ordered SnS0.5Se0.5Te (#3)
functional: HLE17
effective mass of electrons: 0.15 m₀

ordered InAs0.125P0.375Sb0.5 (#5)
functional: LAK
effective mass of electrons: 0.05 m₀

ThNa2Sb2 (#164), +1.5% [1-100]/[11-20] shear strain
functional: SOGGA11
remark: doubtful
effective mass of electrons: 0.43 m₀

InGaSe2 (P3m1)
functional: r2SCAN+D3(BJ)
effective mass of electrons: 0.13 m₀

Ge3STe2 (#8)
functional: r2SCAN
effective mass of electrons: 0.21 m₀

ordered Cs2Cd0.5Zn0.5Ge (#12), (001) biaxial strain, ε = -3%
functional: PBEsol
effective mass of electrons: 0.38 m₀

Mg2BeSSe2 (#44)
functional: PBEsol
effective mass of electrons: 0.24 m₀

wurtzite gallium arsenide, (11-20) biaxial strain, ε = -1.5%
functional: r2SCAN
remark: doubtful: two programs disagree under PBEsol
effective mass of electrons: 0.15 m₀
lab value: unstrained GaAs (F-43m): electron mass = 0.065 m_e (Gamma valley)

bromellite (beryllium oxide), -3.6% strain along the [1-100] axis, no transverse cell relaxation
functional: r2SCAN+rVV10
effective mass of electrons: 0.61 m₀

Pt2SnHfS8 (#10)
functional: r2SCAN+rVV10
effective mass of electrons: 0.47 m₀

LiAs3O8 (#12), (001) biaxial strain, ε = -3%
functional: r2SCAN
effective mass of electrons: 0.54 m₀

Zn2BePbSe4 (#156)
functional: r2SCAN
effective mass of electrons: 1.12 m₀

Ti2ZrGeO8 (#8), under 2.5 GPa
functional: PBEsol
effective mass of electrons: 1.07 m₀

C18H10Cl2Bi2 (#14)
functional: HSE06+D3
effective mass of electrons: 1.56 m₀

Li2MgCdSb2 (P-4m2), on the lattice of Li2MgCdBi2
functional: HSE06
effective mass of electrons: 0.10 m₀

ordered Ag2Al0.5Ga0.5BS4 (#5)
functional: r2SCAN
effective mass of electrons: 0.24 m₀

MnCdBaO4 (#42)
functional: r2SCAN
remark: doubtful
effective mass of electrons: 0.39 m₀

Li2Ge2Te3 (#12)
functional: TASK
effective mass of electrons: 0.10 m₀

R-niobium pentoxide
functional: LAK
effective mass of electrons: 0.69 m₀
lab value: Nb2O5 (phase not stated): electron mass = 3 m_e (density-of-states)

tellurium dioxide (#15), +1.5% [100]/[010] shear strain
functional: r2SCAN+D3(BJ)
effective mass of electrons: 0.50 m₀

Mg2HgS2Te (I-4m2)
functional: PBEsol
effective mass of electrons: 0.16 m₀

TaZrScO6 (#102)
functional: mBEEF
effective mass of electrons: 1.63 m₀

CsRbLi2Br4 (Imm2), +2.4% shear strain between [100] and [010]
functional: r2SCAN
effective mass of electrons: 0.39 m₀

SrAg2S2 (I41/amd), +0.75% uniaxial strain along [100]
functional: PBEsol
effective mass of electrons: 0.23 m₀